Relaxed structures from a DFT study of P substituting for Ti at the coincidence interface of C54 TiSi2(001) with N-terminated TiN(111)

They can include metastable forms and reference structures, such as a clean host or a free molecule. Learned potentials proposed many of the starting structures, and made any amorphous part.

A periodic cell (PSi64Ti31), relaxed in r2SCAN:
96
Lattice="9.5577 0 0 4.7789 8.228 8.5215 4.7789 -8.228 8.5215" pbc="T T T"
Si 8.376 -0.77 2.121
Si 3.599 -0.746 2.122
Si 1.21 0.695 2.122
Si 5.985 0.698 2.123
Ti 3.598 2.025 2.122
Ti 8.376 1.996 2.121
Si 4.78 -2.789 4.249
Si 9.565 -2.792 4.244
Si 9.572 2.746 4.248
Ti 2.395 4.095 4.24
Ti 7.167 -4.087 4.289
Si 2.401 -1.346 4.256
Si 7.179 -1.344 4.253
Ti 4.789 -0.017 4.254
Ti 9.575 -0.012 4.261
Si 2.409 1.308 4.255
Si 7.181 1.314 4.254
Si 4.788 2.757 4.251
Ti 7.177 4.078 4.264
Si 3.581 -4.852 6.385
Si 8.378 -4.861 6.407
Si 5.977 -3.393 6.397
Si 10.752 -3.408 6.383
Ti 3.592 -2.067 6.389
Ti 8.377 -2.073 6.381
Si 5.99 -0.718 6.38
Si 10.783 -0.731 6.399
Si 3.606 0.734 6.406
Si 8.383 0.71 6.38
Ti 5.993 2.043 6.379
Ti 10.784 2.047 6.382
Si 3.596 3.365 6.362
Si 8.396 3.376 6.38
Si 5.997 4.836 6.371
Si 10.78 4.819 6.383
Ti 3.598 6.155 6.382
Ti 8.383 6.159 6.377
Si 4.794 -6.911 8.51
Si 9.566 -6.918 8.509
Si 7.186 -5.472 8.516
Si 11.959 -5.48 8.518
Ti 4.798 -4.15 8.505
Ti 9.582 -4.131 8.528
Si 7.19 -2.816 8.506
Si 11.97 -2.828 8.509
Si 4.828 -1.368 8.494
Si 9.577 -1.36 8.516
Ti 7.182 0.001 8.509
Si 9.591 1.344 8.498
Si 7.184 2.787 8.506
Si 12.032 2.791 8.524
Ti 4.805 4.146 8.479
Ti 9.599 4.093 8.521
Si 7.192 5.441 8.516
Si 11.966 5.436 8.52
Si 4.793 6.884 8.512
Si 9.571 6.884 8.511
Ti 7.186 8.211 8.513
Ti 12.004 -0.032 8.576
Si 14.319 1.455 8.555
Si 5.993 -4.887 10.639
Si 10.763 -4.886 10.648
Si 13.156 -3.572 10.645
Si 8.379 -3.428 10.645
Ti 5.992 -2.128 10.64
Ti 10.765 -2.12 10.647
Si 13.158 -1.121 10.644
Si 8.383 -0.792 10.641
Si 10.635 0.604 10.612
Ti 8.37 2.043 10.642
Si 5.989 3.463 10.613
Si 8.376 4.815 10.645
Si 13.151 4.816 10.643
Ti 5.987 6.173 10.642
Ti 10.762 6.171 10.643
Si 6.13 0.578 10.679
P 13.2 1.153 10.658
Si 10.771 3.45 10.67
Ti 14.314 -0.039 12.715
Si 11.986 1.46 12.723
Si 9.569 -2.816 12.781
Si 14.344 -2.828 12.779
Si 7.182 -1.362 12.77
Si 11.928 -1.367 12.795
Ti 9.577 0.002 12.777
Si 16.722 1.339 12.79
Si 9.562 2.787 12.781
Si 14.272 2.798 12.77
Ti 16.708 4.088 12.768
Si 10.766 -0.716 14.905
Si 15.532 -0.735 14.889
Si 8.372 0.71 14.908
Si 13.144 0.733 14.879
Ti 10.758 2.045 14.907
Ti 15.525 2.046 14.902
Ti 16.735 -0.01 17.028

A periodic cell (N76PSi80Ti96), relaxed in r2SCAN with the first 59 atoms held:
253
Lattice="11.873 4.1324 0 2.3153 12.3972 0 0.3063 0.0938 21.0042" pbc="T T T"
Ti 1.578 0.713 17.341
Ti 7.681 5.336 17.333
Ti 9.275 7.725 17.336
Ti 6.421 7.929 17.324
Ti 3.5 8.15 17.324
Ti 5.175 10.5 17.3
Ti 6.746 12.921 17.267
Ti 6.043 2.951 17.36
Ti 3.167 3.127 17.389
Ti 10.599 5.1 17.385
Ti 4.798 5.538 17.368
Ti 1.856 5.755 17.435
Ti 12.162 7.48 17.368
Ti 10.864 10.109 17.398
Ti 7.993 10.312 17.367
Ti 2.295 10.737 17.427
Ti 12.488 12.507 17.434
Ti 9.603 12.75 17.401
Ti 11.27 15.127 17.386
N 4.554 2.164 18.408
N 10.671 6.753 18.432
N 7.794 7.007 18.414
N 2.052 7.411 18.446
N 1.678 2.338 18.463
N 6.182 4.607 18.523
N 6.521 9.55 18.486
N 5.36 12.186 18.52
N 9.073 4.479 18.644
N 9.327 9.389 18.632
N 3.772 9.729 18.599
N 10.901 11.841 18.568
N 8.017 12.063 18.587
N 9.78 14.42 18.577
N 14.333 16.489 18.624
N 12.162 9.112 18.674
N 12.675 14.261 18.685
N 3.288 4.793 19.037
N 4.884 7.175 19.005
Ti 4.228 11.303 19.947
Si 6.691 12.444 19.869
Si 4.202 8.616 19.964
Ti 9.151 11.1 19.983
Si 9.044 5.598 20.117
Ti 6.818 7.095 20.14
Ti 11.35 15.359 20.13
Si 1.913 1.937 20.195
Ti 4.386 2.995 20.168
Si 6.701 4.378 20.225
Si 4.327 5.831 20.167
Ti 11.506 7.205 20.189
Si 9.211 8.439 20.199
Si 6.61 9.917 20.213
Si 9.079 14.273 20.209
Si 11.72 4.642 20.271
Ti 1.909 7.104 20.342
Si 11.635 9.757 20.302
Si 11.436 12.152 20.262
Si 13.279 13.705 20.264
Si 2.072 4.324 20.4
Ti 2.8 9.069 1.195
Ti 7.595 9.073 1.241
Si 7.563 11.823 1.204
Ti 5.253 13.256 1.166
Ti 5.234 5.001 1.304
Ti 9.985 4.951 1.282
Si 5.198 7.718 1.299
Si 9.978 10.457 1.329
Si 5.211 10.575 1.26
Si 2.76 11.775 1.274
Ti 9.945 13.212 1.269
Si 12.353 14.681 1.335
Si 0.558 2.268 1.397
Si 5.282 2.261 1.394
Si 2.9 3.607 1.391
Si 7.555 3.557 1.368
Si 2.937 6.342 1.364
Si 7.684 6.358 1.355
Si 9.951 7.65 1.37
Ti 12.406 9.105 1.45
Si 12.288 11.784 1.504
Si 7.639 10.493 3.348
Ti 0.517 0.805 3.437
Si 2.889 2.196 3.411
Si 2.829 7.715 3.449
Si 7.608 7.685 3.428
Ti 5.224 9.128 3.395
Ti 9.996 9.086 3.447
Si 2.918 10.49 3.415
Si 5.165 11.866 3.353
Ti 7.579 13.204 3.445
Si 5.196 3.571 3.499
Si 9.925 3.58 3.482
Ti 2.855 4.982 3.511
Ti 7.603 4.965 3.509
Si 10.022 6.348 3.466
Si 5.272 6.411 3.474
Si 12.31 7.684 3.5
Si 9.981 11.815 3.481
Ti 12.342 13.273 3.5
Si 9.973 14.638 3.488
Si 12.42 10.529 3.571
Si 4.033 1.601 5.505
Si 6.492 8.43 5.48
Si 1.877 8.652 5.541
Si 8.808 9.82 5.517
Ti 6.484 11.245 5.469
Si 4.11 12.437 5.539
Ti 1.656 2.881 5.554
Si 8.845 4.293 5.63
Si 1.608 5.531 5.648
Si 11.177 5.524 5.556
Si 6.347 5.624 5.637
Ti 8.839 7.027 5.626
Si 11.233 8.585 5.556
Si 4.077 9.901 5.59
Si 8.842 12.603 5.6
Ti 13.522 15.294 5.589
Ti 6.414 2.941 5.719
Si 4.075 4.346 5.661
Ti 4.056 7.135 5.686
Ti 11.2 11.16 5.728
Si 11.127 13.916 5.657
Si 11.037 7.082 7.365
Si 1.71 7.255 7.436
Si 2.73 1.769 7.539
Si 6.465 9.782 7.471
Si 8.513 8.547 7.601
Si 11.206 4.15 7.67
Ti 6.405 7.097 7.703
Ti 8.796 11.088 7.688
Si 1.736 4.077 7.815
Si 8.888 5.587 7.82
Si 3.732 5.758 7.786
Si 4.411 8.692 7.834
Si 11.028 12.664 7.778
Si 8.769 13.805 7.827
Ti 11.137 15.309 7.839
Si 4.753 3.249 7.876
Si 6.754 4.517 7.922
Si 13.409 14.016 7.861
Si 6.349 12.142 7.971
Si 11.455 10.317 8.327
P 0.902 1.293 8.766
Si 8.141 7.007 9.544
Si 9.636 9.352 9.505
Si 3.348 9.923 9.503
Ti 1.853 5.802 9.826
Si 7.373 10.897 9.815
Ti 12.054 7.55 9.888
Si 5.836 8.191 9.872
Ti 12.523 12.541 9.923
Ti 6.117 2.917 10.028
Ti 3.18 3.093 9.973
Ti 10.515 5.103 9.978
Ti 4.972 5.517 9.962
Ti 9.647 12.627 9.983
Si 3.854 12.094 10.077
Si 11.326 15.141 10.291
N 6.558 9.565 10.781
N 3.334 4.83 11.011
N 4.568 2.21 11.112
N 10.694 6.729 11.129
N 5.009 7.235 11.104
N 1.99 7.42 11.081
N 12.332 9.142 11.149
N 8.087 11.91 11.111
N 1.686 2.477 11.171
N 9.119 4.273 11.232
N 6.218 4.568 11.169
N 7.859 6.97 11.234
N 9.412 9.374 11.224
N 3.598 9.752 11.249
N 11.016 11.818 11.171
N 5.141 12.172 11.233
N 12.54 14.18 11.209
N 9.837 14.378 11.159
N 14.289 16.511 11.185
Ti 3.075 1.47 12.297
Ti 3.368 6.498 12.252
Ti 10.834 8.4 12.317
Ti 2.098 9.027 12.338
Ti 12.337 10.806 12.305
Ti 8.194 13.649 12.331
Ti 7.53 3.674 12.422
Ti 4.665 3.905 12.401
Ti 1.86 4.131 12.358
Ti 12.141 5.838 12.373
Ti 9.25 6.017 12.357
Ti 6.342 6.21 12.382
Ti 7.936 8.644 12.358
Ti 4.975 8.85 12.394
Ti 9.543 11.028 12.373
Ti 6.587 11.288 12.364
Ti 3.716 11.432 12.521
Ti 11.084 13.418 12.488
Ti 12.823 15.787 12.48
N 6.049 2.92 13.623
N 3.174 3.149 13.625
N 10.599 5.094 13.632
N 7.708 5.309 13.638
N 4.784 5.551 13.604
N 1.913 5.775 13.608
N 12.197 7.51 13.613
N 9.303 7.705 13.602
N 6.412 7.918 13.59
N 3.509 8.123 13.6
N 10.901 10.086 13.632
N 8.009 10.305 13.585
N 5.142 10.504 13.623
N 12.498 12.467 13.646
N 9.604 12.701 13.64
N 6.733 12.927 13.604
N 1.572 0.756 13.654
N 2.248 10.695 13.684
N 11.263 15.098 13.686
Ti 4.555 2.219 14.845
Ti 7.772 6.974 14.844
Ti 4.918 7.182 14.836
Ti 8.141 11.958 14.829
Ti 5.244 12.181 14.844
Ti 1.676 2.435 14.877
Ti 11.925 4.148 14.93
Ti 9.072 4.367 14.888
Ti 6.175 4.586 14.913
Ti 3.307 4.828 14.895
Ti 10.671 6.76 14.875
Ti 2.03 7.392 14.912
Ti 12.288 9.161 14.88
Ti 9.398 9.384 14.856
Ti 6.513 9.576 14.852
Ti 3.635 9.804 14.886
Ti 11.017 11.762 14.936
Ti 12.652 14.144 14.924
Ti 9.761 14.378 14.893
N 3.058 1.487 16.081
N 7.57 3.645 16.127
N 4.665 3.877 16.125
N 1.799 4.099 16.135
N 12.069 5.82 16.117
N 9.186 6.043 16.12
N 6.272 6.248 16.113
N 3.403 6.467 16.147
N 10.787 8.455 16.11
N 7.893 8.646 16.081
N 5.025 8.835 16.081
N 9.498 11.052 16.146
N 6.643 11.244 16.055
N 3.768 11.455 16.134
N 8.253 13.664 16.084
N 2.133 9.067 16.159
N 12.396 10.824 16.166
N 11.124 13.444 16.16
N 12.768 15.814 16.162

A periodic cell (N76PSi80Ti96), relaxed in r2SCAN with the first 59 atoms held:
253
Lattice="11.873 4.1324 0 2.3153 12.3972 0 0.3063 0.0938 21.0042" pbc="T T T"
Ti 1.578 0.713 17.341
Ti 7.681 5.336 17.333
Ti 9.275 7.725 17.336
Ti 6.421 7.929 17.324
Ti 3.5 8.15 17.324
Ti 5.175 10.5 17.3
Ti 6.746 12.921 17.267
Ti 6.043 2.951 17.36
Ti 3.167 3.127 17.389
Ti 10.599 5.1 17.385
Ti 4.798 5.538 17.368
Ti 1.856 5.755 17.435
Ti 12.162 7.48 17.368
Ti 10.864 10.109 17.398
Ti 7.993 10.312 17.367
Ti 2.295 10.737 17.427
Ti 12.488 12.507 17.434
Ti 9.603 12.75 17.401
Ti 11.27 15.127 17.386
N 4.554 2.164 18.408
N 10.671 6.753 18.432
N 7.794 7.007 18.414
N 2.052 7.411 18.446
N 1.678 2.338 18.463
N 6.182 4.607 18.523
N 6.521 9.55 18.486
N 5.36 12.186 18.52
N 9.073 4.479 18.644
N 9.327 9.389 18.632
N 3.772 9.729 18.599
N 10.901 11.841 18.568
N 8.017 12.063 18.587
N 9.78 14.42 18.577
N 14.333 16.489 18.624
N 12.162 9.112 18.674
N 12.675 14.261 18.685
N 3.288 4.793 19.037
N 4.884 7.175 19.005
Ti 4.228 11.303 19.947
Si 6.691 12.444 19.869
Si 4.202 8.616 19.964
Ti 9.151 11.1 19.983
Si 9.044 5.598 20.117
Ti 6.818 7.095 20.14
Ti 11.35 15.359 20.13
Si 1.913 1.937 20.195
Ti 4.386 2.995 20.168
Si 6.701 4.378 20.225
Si 4.327 5.831 20.167
Ti 11.506 7.205 20.189
Si 9.211 8.439 20.199
Si 6.61 9.917 20.213
Si 9.079 14.273 20.209
Si 11.72 4.642 20.271
Ti 1.909 7.104 20.342
Si 11.635 9.757 20.302
Si 11.436 12.152 20.262
Si 13.279 13.705 20.264
Si 2.072 4.324 20.4
Ti 2.791 9.075 1.19
Ti 7.59 9.072 1.238
Si 7.561 11.815 1.197
Ti 5.245 13.268 1.16
Ti 5.235 5.014 1.298
Ti 9.979 4.966 1.283
Si 5.194 7.731 1.302
Si 9.976 10.438 1.339
Si 5.2 10.579 1.254
Si 2.756 11.784 1.263
Ti 9.942 13.217 1.26
Si 12.341 14.689 1.329
Si 0.552 2.296 1.403
Si 5.274 2.277 1.377
Si 2.899 3.619 1.39
Si 7.554 3.566 1.367
Si 2.933 6.344 1.361
Si 7.688 6.377 1.375
Si 9.938 7.679 1.387
Ti 12.401 9.106 1.454
Si 12.282 11.776 1.496
Si 7.663 10.5 3.347
Si 5.137 11.901 3.326
Ti 0.457 0.828 3.416
Si 2.841 2.22 3.402
Si 2.808 7.729 3.429
Ti 5.226 9.15 3.399
Si 2.856 10.498 3.396
Ti 7.553 13.219 3.396
Si 5.168 3.591 3.47
Si 9.884 3.582 3.472
Ti 2.838 4.996 3.51
Ti 7.569 4.973 3.518
Si 5.265 6.429 3.472
Si 9.98 6.381 3.477
Si 7.582 7.712 3.471
Si 12.282 7.697 3.533
Ti 9.98 9.098 3.517
Si 9.945 11.826 3.462
Ti 12.291 13.264 3.479
Si 9.922 14.624 3.493
Si 12.394 10.515 3.564
Si 4.053 1.709 5.45
Ti 6.353 11.228 5.4
Si 11.081 5.516 5.526
Si 6.503 8.532 5.543
Si 1.792 8.633 5.514
Si 3.997 9.841 5.502
Si 3.999 12.575 5.476
Ti 1.611 2.901 5.623
Si 8.809 4.313 5.629
Si 1.55 5.516 5.637
Si 6.313 5.67 5.647
Ti 4.033 7.162 5.64
Si 8.75 9.927 5.649
Si 8.716 12.417 5.559
Si 11.112 13.92 5.635
Ti 13.505 15.315 5.587
Ti 6.366 2.992 5.702
Si 4.043 4.368 5.656
Ti 8.829 7.087 5.689
Si 11.206 8.557 5.692
Ti 11.205 11.162 5.686
Si 5.954 12.822 7.309
Si 1.811 7.226 7.406
Si 11.072 6.918 7.49
Ti 3.972 11.266 7.623
Si 9.004 13.687 7.557
Si 11.214 4.196 7.715
Ti 6.401 7.154 7.717
Si 8.453 8.663 7.746
Si 6.469 10.081 7.66
Si 11.135 12.628 7.749
Si 8.845 5.611 7.817
Si 3.884 5.97 7.809
Si 4.449 8.751 7.817
Si 13.414 14.066 7.85
Ti 11.089 15.31 7.813
Si 4.55 3.499 7.901
Si 2.027 3.968 7.874
Si 6.701 4.532 7.93
Si 1.634 1.509 8.022
Si 11.487 10.337 8.329
P 7.375 13.12 8.971
Si 3.244 9.74 9.547
Si 9.509 9.749 9.525
Si 7.965 6.903 9.57
Ti 1.902 5.772 9.83
Si 7.4 10.871 9.821
Si 5.751 8.222 9.891
Ti 12.559 12.533 9.917
Ti 9.629 12.597 9.943
Ti 6.093 2.855 9.978
Ti 3.234 2.997 10.009
Ti 10.47 5.102 9.955
Ti 5.003 5.47 9.961
Ti 12.228 7.45 9.976
Si 3.881 12.236 9.969
Si 11.303 15.118 10.274
N 6.544 9.541 10.874
N 12.015 4.174 11.037
N 3.355 4.801 11.022
N 10.732 6.725 11.098
N 4.998 7.219 11.122
N 2.008 7.407 11.08
N 12.345 9.098 11.1
N 1.7 2.448 11.187
N 9.114 4.269 11.203
N 6.228 4.539 11.186
N 9.444 9.345 11.222
N 11.031 11.796 11.184
N 8.134 11.856 11.244
N 5.157 12.196 11.172
N 12.539 14.18 11.194
N 9.834 14.361 11.159
N 4.592 2.229 11.259
N 7.857 6.955 11.257
N 3.603 9.787 11.251
Ti 3.368 6.501 12.25
Ti 3.075 1.466 12.349
Ti 9.27 6.013 12.346
Ti 10.847 8.389 12.295
Ti 2.106 9.03 12.346
Ti 12.356 10.784 12.292
Ti 7.54 3.67 12.415
Ti 4.673 3.905 12.415
Ti 1.881 4.121 12.379
Ti 12.131 5.82 12.383
Ti 6.34 6.207 12.393
Ti 7.942 8.643 12.356
Ti 4.989 8.86 12.405
Ti 9.567 11.015 12.395
Ti 6.573 11.282 12.352
Ti 3.718 11.45 12.447
Ti 8.225 13.627 12.376
Ti 12.833 15.784 12.448
Ti 11.103 13.4 12.475
N 6.065 2.919 13.637
N 3.181 3.146 13.646
N 10.603 5.085 13.624
N 7.717 5.302 13.637
N 4.791 5.55 13.617
N 1.918 5.768 13.61
N 12.204 7.5 13.614
N 9.314 7.696 13.597
N 6.418 7.916 13.594
N 3.511 8.118 13.602
N 10.918 10.071 13.639
N 8.019 10.293 13.599
N 5.139 10.511 13.616
N 12.508 12.461 13.64
N 6.748 12.918 13.621
N 1.576 0.746 13.651
N 2.259 10.7 13.666
N 9.624 12.694 13.653
N 11.282 15.095 13.673
Ti 7.778 6.966 14.844
Ti 4.921 7.182 14.843
Ti 8.149 11.946 14.843
Ti 5.247 12.176 14.841
Ti 4.563 2.22 14.86
Ti 1.679 2.43 14.888
Ti 11.934 4.144 14.916
Ti 9.087 4.366 14.88
Ti 6.187 4.582 14.924
Ti 3.306 4.826 14.902
Ti 10.677 6.754 14.868
Ti 2.032 7.389 14.905
Ti 12.293 9.152 14.886
Ti 9.412 9.366 14.868
Ti 6.519 9.568 14.86
Ti 3.64 9.807 14.866
Ti 11.023 11.759 14.931
Ti 12.66 14.147 14.917
Ti 9.777 14.374 14.898
N 3.061 1.483 16.083
N 7.579 3.644 16.126
N 4.668 3.879 16.132
N 1.802 4.095 16.139
N 12.069 5.814 16.117
N 9.19 6.04 16.12
N 6.275 6.249 16.115
N 3.402 6.467 16.15
N 10.792 8.448 16.113
N 7.895 8.644 16.081
N 5.022 8.838 16.079
N 6.644 11.241 16.057
N 3.769 11.453 16.129
N 8.261 13.663 16.086
N 2.137 9.067 16.153
N 12.399 10.82 16.168
N 9.504 11.046 16.151
N 11.135 13.441 16.159
N 12.774 15.813 16.156

A periodic cell (N76PSi80Ti96), relaxed in r2SCAN with the first 59 atoms held:
253
Lattice="11.873 4.1324 0 2.3153 12.3972 0 0.3063 0.0938 21.0042" pbc="T T T"
Ti 1.578 0.713 17.341
Ti 7.681 5.336 17.333
Ti 9.275 7.725 17.336
Ti 6.421 7.929 17.324
Ti 3.5 8.15 17.324
Ti 5.175 10.5 17.3
Ti 6.746 12.921 17.267
Ti 6.043 2.951 17.36
Ti 3.167 3.127 17.389
Ti 10.599 5.1 17.385
Ti 4.798 5.538 17.368
Ti 1.856 5.755 17.435
Ti 12.162 7.48 17.368
Ti 10.864 10.109 17.398
Ti 7.993 10.312 17.367
Ti 2.295 10.737 17.427
Ti 12.488 12.507 17.434
Ti 9.603 12.75 17.401
Ti 11.27 15.127 17.386
N 4.554 2.164 18.408
N 10.671 6.753 18.432
N 7.794 7.007 18.414
N 2.052 7.411 18.446
N 1.678 2.338 18.463
N 6.182 4.607 18.523
N 6.521 9.55 18.486
N 5.36 12.186 18.52
N 9.073 4.479 18.644
N 9.327 9.389 18.632
N 3.772 9.729 18.599
N 10.901 11.841 18.568
N 8.017 12.063 18.587
N 9.78 14.42 18.577
N 14.333 16.489 18.624
N 12.162 9.112 18.674
N 12.675 14.261 18.685
N 3.288 4.793 19.037
N 4.884 7.175 19.005
Ti 4.228 11.303 19.947
Si 6.691 12.444 19.869
Si 4.202 8.616 19.964
Ti 9.151 11.1 19.983
Si 9.044 5.598 20.117
Ti 6.818 7.095 20.14
Ti 11.35 15.359 20.13
Si 1.913 1.937 20.195
Ti 4.386 2.995 20.168
Si 6.701 4.378 20.225
Si 4.327 5.831 20.167
Ti 11.506 7.205 20.189
Si 9.211 8.439 20.199
Si 6.61 9.917 20.213
Si 9.079 14.273 20.209
Si 11.72 4.642 20.271
Ti 1.909 7.104 20.342
Si 11.635 9.757 20.302
Si 11.436 12.152 20.262
Si 13.279 13.705 20.264
Si 2.072 4.324 20.4
Ti 2.79 9.075 1.192
Ti 7.587 9.08 1.242
Si 7.552 11.835 1.204
Ti 5.242 13.264 1.169
Ti 5.231 5.008 1.298
Ti 9.976 4.962 1.277
Si 5.189 7.727 1.292
Si 9.971 10.461 1.326
Si 5.207 10.588 1.258
Si 2.759 11.785 1.264
Ti 9.939 13.218 1.266
Si 12.341 14.692 1.327
Si 0.55 2.282 1.393
Si 5.272 2.27 1.393
Si 2.894 3.611 1.395
Si 7.549 3.564 1.361
Si 2.928 6.343 1.364
Si 7.676 6.372 1.358
Si 9.942 7.66 1.371
Ti 12.397 9.11 1.445
Si 12.28 11.781 1.495
Si 7.603 10.515 3.348
Ti 0.471 0.824 3.415
Si 2.881 2.218 3.424
Si 2.786 7.723 3.441
Si 7.559 7.701 3.433
Ti 5.194 9.137 3.383
Ti 9.951 9.099 3.447
Si 2.863 10.501 3.401
Si 5.128 11.881 3.355
Ti 7.544 13.222 3.442
Si 5.167 3.586 3.49
Si 9.886 3.59 3.47
Ti 2.822 4.993 3.51
Ti 7.568 4.978 3.497
Si 5.236 6.415 3.471
Si 9.985 6.359 3.471
Si 12.27 7.698 3.495
Si 9.933 11.823 3.471
Ti 12.287 13.277 3.471
Si 9.937 14.649 3.484
Si 12.371 10.53 3.562
Ti 1.619 2.93 5.546
Si 6.431 8.466 5.496
Si 1.773 8.643 5.509
Si 4.003 9.84 5.525
Si 8.749 9.859 5.508
Ti 6.407 11.251 5.466
Si 4.045 12.59 5.511
Si 3.992 1.573 5.569
Si 8.797 4.311 5.623
Si 11.128 5.524 5.551
Si 1.555 5.551 5.64
Si 6.306 5.633 5.62
Ti 8.783 7.047 5.629
Si 11.173 8.599 5.56
Si 8.793 12.606 5.594
Si 11.086 13.906 5.637
Ti 13.503 15.323 5.575
Ti 6.37 2.943 5.716
Si 4.016 4.31 5.662
Ti 4 7.117 5.674
Ti 11.156 11.17 5.712
Si 11.064 7.092 7.346
Si 1.757 7.263 7.433
Si 6.265 9.838 7.507
Si 2.488 1.693 7.569
Si 8.354 8.616 7.561
Si 10.946 4.175 7.728
Ti 6.319 7.109 7.687
Ti 8.685 11.118 7.703
Ti 3.925 11.256 7.661
Si 1.735 4.076 7.815
Si 3.758 5.714 7.78
Si 10.989 12.638 7.771
Si 8.743 13.798 7.832
Si 13.393 14.08 7.837
Ti 11.05 15.273 7.8
Si 4.706 3.203 7.866
Si 6.701 4.528 7.908
Si 8.859 5.6 7.851
Si 4.255 8.621 7.87
Si 6.332 12.207 7.93
Si 11.431 10.307 8.315
P 0.698 1.119 8.819
Si 8.197 7.058 9.522
Si 9.593 9.308 9.487
Si 3.16 9.676 9.603
Ti 1.843 5.769 9.83
Si 5.84 8.169 9.871
Si 7.412 10.859 9.852
Ti 12.585 12.533 9.878
Ti 6.116 2.91 10.027
Ti 3.181 3.084 9.97
Ti 4.979 5.521 9.966
Ti 12.053 7.469 9.966
Ti 9.673 12.654 10.002
Si 3.802 11.98 10.177
Si 11.408 15.25 10.265
N 6.567 9.546 10.785
N 3.336 4.82 11.012
N 4.573 2.207 11.113
N 1.679 2.454 11.15
N 5.021 7.226 11.117
N 2.007 7.402 11.085
N 12.325 9.115 11.132
N 8.106 11.909 11.112
N 9.842 14.387 11.141
N 6.221 4.559 11.167
N 10.749 6.759 11.217
N 7.88 6.963 11.211
N 9.425 9.38 11.221
N 11.026 11.83 11.178
N 5.159 12.151 11.247
N 12.556 14.197 11.184
N 9.12 4.259 11.289
N 3.632 9.788 11.299
N 2.5 12.31 11.334
Ti 3.076 1.465 12.293
Ti 9.312 5.99 12.254
Ti 3.369 6.494 12.252
Ti 2.101 9.025 12.346
Ti 12.342 10.807 12.297
Ti 8.204 13.644 12.337
Ti 7.527 3.652 12.412
Ti 4.665 3.902 12.401
Ti 1.863 4.118 12.365
Ti 12.139 5.802 12.353
Ti 6.361 6.199 12.383
Ti 10.845 8.45 12.354
Ti 7.957 8.625 12.36
Ti 5 8.835 12.408
Ti 9.552 11.032 12.375
Ti 6.61 11.288 12.372
Ti 12.857 15.808 12.436
Ti 11.097 13.436 12.462
Ti 3.774 11.408 12.603
N 6.05 2.913 13.627
N 3.177 3.142 13.626
N 10.603 5.09 13.624
N 7.723 5.3 13.622
N 4.793 5.544 13.602
N 1.919 5.772 13.607
N 12.208 7.504 13.621
N 9.314 7.688 13.591
N 6.432 7.905 13.593
N 3.52 8.116 13.605
N 10.913 10.097 13.645
N 8.027 10.298 13.589
N 12.508 12.473 13.641
N 9.616 12.706 13.637
N 6.743 12.922 13.611
N 1.585 0.757 13.672
N 5.18 10.483 13.654
N 2.25 10.689 13.697
N 11.272 15.088 13.686
Ti 4.562 2.214 14.839
Ti 7.789 6.962 14.837
Ti 4.931 7.17 14.835
Ti 8.152 11.954 14.837
Ti 1.686 2.433 14.889
Ti 11.933 4.144 14.935
Ti 9.072 4.36 14.875
Ti 6.179 4.579 14.914
Ti 3.311 4.823 14.892
Ti 10.674 6.757 14.864
Ti 2.038 7.389 14.91
Ti 12.299 9.164 14.894
Ti 9.412 9.377 14.852
Ti 6.528 9.57 14.854
Ti 3.646 9.789 14.907
Ti 11.024 11.755 14.919
Ti 5.261 12.177 14.866
Ti 12.655 14.14 14.937
Ti 9.761 14.376 14.899
N 3.062 1.486 16.085
N 7.574 3.644 16.126
N 4.667 3.874 16.125
N 1.803 4.099 16.137
N 12.071 5.82 16.117
N 9.192 6.039 16.117
N 6.279 6.245 16.11
N 3.408 6.464 16.146
N 10.792 8.451 16.109
N 7.903 8.639 16.082
N 5.037 8.826 16.088
N 9.503 11.05 16.147
N 6.655 11.236 16.064
N 3.773 11.451 16.142
N 8.254 13.661 16.085
N 2.135 9.064 16.16
N 12.399 10.826 16.168
N 11.125 13.44 16.158
N 12.769 15.813 16.161
